r2SCAN+rVV10 gives CdTe (110) on RbLuS₂ (10-11) a work of separation of 0.402 J/m², a shortest distance across of 2.56 Å and an interface dipole of 1.71 eV.
r2SCAN+rVV10 with HSE06 band edges predicts that F-43m SiC(110) on Cmc21 Si2N2O(110) has a valence offset (film less substrate) of 1.42 eV and a conduction offset (film less substrate) of -3.01 eV.